First-principles data

Formula  Symmetry  System  Functional  Remark  Result
La3FeO6  Cmc21  no spin  PBEsol  -  energy relative to the ferromagnetic start 1877 meV per Fe atom
Ni5Mn  Cmmm  -  SevenNet-l3i5 (machine-learned potential)  -  shear modulus (Hill average) 78.35 GPa; Young's modulus (Hill average) 203.9 GPa; Poisson's ratio (Hill average) 0.301; longitudinal speed of sound in a polycrystal 5.601 km/s; transverse speed of sound in a polycrystal 2.986 km/s; elastic Debye temperature 447.0 K
Al5CoRu5Ti  I-4m2  -  rev-vdW-DF2  -  density of states within about 0.4 eV of the Fermi level 0.687 states/eV per atom
Zn2RuTi3  I4/mmm  I4/mmm ordering, 67% unlike pairs  r2SCAN-L  doubtful: it includes the strain energy of another functional's geometry  energy relative to the P4/mmm order 42.99 meV/atom
Cs2AlGaC4O12  P-1  -  LDA  -  theoretical band gap 4.04 eV
TiAu2F6  P-31m  -  LDA  doubtful  hole mass (harmonic mean over directions) 2.522 m_e
ZrSe2  P63mc  -  rVV10  -  shear modulus (Hill average) 18.36 GPa; Young's modulus (Hill average) 46.81 GPa; elastic constant C11 105.3 GPa; elastic constant C12 24.19 GPa; elastic constant C13 11.90 GPa
Ag8SbP2  C2/m  on the lattice of Pd8SbP2  HSE06  -  theoretical band gap 0.00 eV
Co5Pt2  C2/m  -  PBEsol  -  formation energy -0.04 eV per atom
Co2Pt3Cu2  R3m  -  r2SCAN  -  density of states within about 0.2 eV of the Fermi level 0.699 states/eV per atom; spin polarisation near the Fermi level -48.93 %; largest spin moment on one atom 2.075 μB
Cu3FeSe2S2  Cmm2  -  r2SCAN  -  lattice constant a 7.548 Å; lattice constant b 7.803 Å; lattice constant c 5.427 Å; density 4.868 g/cm³; mean distance to the nearest neighbour 2.279 Å
FeNiSi  P63/mmc  -  PBEsol  -  magnetic moment 0.51 μB per atom